Simulation summary

- heavily doped InGaZnO4 (R3m) in which 1.4×10²¹ tin atoms per cm³ replace 11.1% of the indium atoms, crystal with Ga and Zn in separate layers, periodic array of neutral dopants, at the undoped r2SCAN lattice, no spin-orbit coupling: TASK on r2SCAN geometries (remark: the same calculation in HSE06 missed its lab check) theoretical Eg(doped) − Eg(undoped), taken between host-like band edges -0.193 eV